Calculations on Pt2Ca2Ge (space group No. 15) with DFT (LDA) yield a bulk modulus of 92 GPa.

Calculations on YBi15O24 (space group Pm) with DFT-r2SCAN yield a net magnetization of 0.00 μ_B/atom.

Calculations on Ta3TiSi2 (100) (space group No. 42) with DFT-r2SCAN yield a WF of 4.59 eV.

Calculations on Sc3YO6 (space group No. 11) with SCAN yield a ρ of 4.64 g/cm^3.